crystal & system & functional & remark & result \\
\hline
gaseous Hf(vinyl)Cl3 & name: trichloro(vinyl)hafnium & ωB97X-D3(BJ) & - & Hirshfeld atomic charge of Hf 0.69 e; Hirshfeld partial charge on the CH=CH2 group -0.16 e; Hirshfeld (stockholder) charge of each Cl atom -0.18 e \\
gaseous HfCl2(NH3) & name: amminedichlorohafnium & ωB97X-D3(BJ) & - & Hirshfeld atomic charge of Hf 0.28 e; minimum Hirshfeld charge on a single Cl atom -0.27 e; most positive Hirshfeld charge on a single Cl atom -0.24 e; net charge on the ammine ligand from Hirshfeld population analysis 0.23 e \\
gaseous HfBr(NMe2)2 & name: bromobis(dimethylamido)hafnium & ωB97X-D3(BJ) & - & Hirshfeld atomic charge of Hf 0.50 e; Hirshfeld atomic charge of Br -0.26 e; Hirshfeld charge q(NMe2) of each dimethylamido ligand -0.12 e; Hirshfeld ρ$_{s}$(Hf) 0.93; Hirshfeld ρ$_{s}$(Br) 0.03; Hirshfeld spin population on each NMe2 ligand 0.02 \\
gaseous HfCl3(NH2) & name: amidotrichlorohafnium & ωB97X-D3(BJ) & - & Hirshfeld atomic charge of Hf 0.69 e; Hirshfeld (stockholder) charge of each Cl atom -0.19 e; net charge on the amido ligand from Hirshfeld population analysis -0.11 e \\
gaseous HfMeF3 & name: trifluoro(methyl)hafnium & ωB97X-D3(BJ) & - & Hirshfeld atomic charge of Hf 0.97 e; charge on the methyl ligand from Hirshfeld population analysis -0.16 e; Hirshfeld (stockholder) charge of each F atom -0.27 e \\
gaseous HfCl(NH2)2⁻ & singlet, anion of: diamidochlorohafnium & ωB97X-D3(BJ) & - & Hirshfeld atomic charge of Hf 0.00 e; Hirshfeld atomic charge of Cl -0.38 e; lowest Hirshfeld charge on a single amido ligand -0.33 e; maximum Hirshfeld charge among the amido ligands -0.30 e \\
gaseous HfF(NH2)⁻ & doublet, anion of: amidofluorohafnium & ωB97X-D3(BJ) & - & Hirshfeld atomic charge of Hf -0.29 e; Hirshfeld atomic charge of F -0.36 e; net charge on the amido ligand from Hirshfeld population analysis -0.34 e; Hirshfeld ρ$_{s}$(Hf) 0.99; Hirshfeld ρ$_{s}$(F) 0.00; Hirshfeld spin population ρ$_{s}$(amido) 0.01 \\
gaseous HfCl3(OMe)⁻ & doublet, anion of: trichloro(methoxo)hafnium & ωB97X-D3(BJ) & - & Hirshfeld atomic charge of Hf 0.39 e; Hirshfeld (stockholder) charge of each Cl atom -0.35 e; q$_{Hirshfeld}$(OMe) -0.31 e; Hirshfeld ρ$_{s}$(Hf) 0.86; Hirshfeld atomic spin population of each Cl 0.03; OCH3 group spin population (Hirshfeld) 0.03 \\
gaseous HfCl4(NMe3)⁻ & doublet, anion of: tetrachloro(trimethylamine)hafnium & ωB97X-D3(BJ) & - & Hirshfeld atomic charge of Hf 0.34 e; minimum Hirshfeld charge on a single Cl atom -0.35 e; most positive Hirshfeld charge on a single Cl atom -0.32 e; Hirshfeld charge on the trimethylamine ligand -0.02 e; Hirshfeld ρ$_{s}$(Hf) 0.78; minimum Cl atomic spin population (Hirshfeld) 0.03 \\
gaseous HfF2(NMe2)2⁻ & doublet, anion of: bis(dimethylamido)difluorohafnium & ωB97X-D3(BJ) & the ion is at best metastable & Hirshfeld atomic charge of Hf 0.40 e; Hirshfeld (stockholder) charge of each F atom -0.32 e; Hirshfeld charge q(NMe2) of each dimethylamido ligand -0.38 e; Hirshfeld ρ$_{s}$(Hf) 0.90; Hirshfeld atomic spin population of each F 0.02; Hirshfeld spin population on each NMe2 ligand 0.04 \\
gaseous Hf(NH2)3⁻ & singlet, anion of: triamidohafnium & ωB97X-D3(BJ) & - & Hirshfeld atomic charge of Hf 0.01 e; lowest Hirshfeld charge on a single amido ligand -0.35 e; maximum Hirshfeld charge among the amido ligands -0.31 e \\
gaseous HfCl2(NH2)⁻ & singlet, anion of: amidodichlorohafnium & ωB97X-D3(BJ) & - & Hirshfeld atomic charge of Hf 0.01 e; Hirshfeld (stockholder) charge of each Cl atom -0.36 e; net charge on the amido ligand from Hirshfeld population analysis -0.29 e \\
gaseous HfF(NH2) & name: amidofluorohafnium & ωB97X-D3(BJ) & - & Hirshfeld atomic charge of Hf 0.44 e; Hirshfeld atomic charge of F -0.28 e; net charge on the amido ligand from Hirshfeld population analysis -0.16 e \\
gaseous HfFCl3⁻ & doublet, anion of: trichlorofluorohafnium & ωB97X-D3(BJ) & - & Hirshfeld atomic charge of Hf 0.38 e; Hirshfeld atomic charge of F -0.33 e; minimum Hirshfeld charge on a single Cl atom -0.36 e; most positive Hirshfeld charge on a single Cl atom -0.35 e; Hirshfeld ρ$_{s}$(Hf) 0.87; Hirshfeld ρ$_{s}$(F) 0.02 \\
gaseous HfF3(OH)⁻ & doublet, anion of: trifluoro(hydroxo)hafnium & ωB97X-D3(BJ) & - & Hirshfeld atomic charge of Hf 0.41 e; minimum Hirshfeld charge on a single F atom -0.38 e; most positive Hirshfeld charge on a single F atom -0.35 e; hydroxo ligand Hirshfeld charge q(OH) -0.32 e; Hirshfeld ρ$_{s}$(Hf) 0.92; Hirshfeld atomic spin population of each F 0.02 \\
gaseous HfF2(OH)2⁺ & doublet, cation of: difluorodihydroxohafnium & ωB97X-D3(BJ) & - & Hirshfeld atomic charge of Hf 1.25 e; Hirshfeld (stockholder) charge of each F atom -0.22 e; sum of the O and H Hirshfeld charges in each hydroxo ligand 0.09 e; Hirshfeld ρ$_{s}$(Hf) -0.03; Hirshfeld atomic spin population of each F 0.00; spin population on each coordinated hydroxide from Hirshfeld analysis 0.51 \\
gaseous Hf(OMe)4(NCMe) & name: (acetonitrile)tetramethoxohafnium & ωB97X-D3(BJ) & - & Hirshfeld atomic charge of Hf 0.79 e; minimum Hirshfeld fragment charge q(OMe) of one methoxo ligand -0.26 e; most positive Hirshfeld partial charge on a single methoxide ligand -0.23 e; Hirshfeld charge on the acetonitrile ligand 0.23 e \\
gaseous HfCl4 & name: hafnium tetrachloride & ωB97X-D3(BJ) & - & Hirshfeld atomic charge of Hf 0.66 e; Hirshfeld (stockholder) charge of each Cl atom -0.16 e \\
gaseous HfCl4(NHMe2)⁺ & doublet, in loosely held pieces, cation of: tetrachloro(dimethylamine)hafnium & ωB97X-D3(BJ) & - & Hirshfeld atomic charge of Hf 0.68 e; minimum Hirshfeld charge on a single Cl atom -0.16 e; most positive Hirshfeld charge on a single Cl atom -0.11 e; Hirshfeld ρ$_{s}$(Hf) 0.00; minimum Cl atomic spin population (Hirshfeld) 0.00; highest Cl Hirshfeld spin population 0.01 \\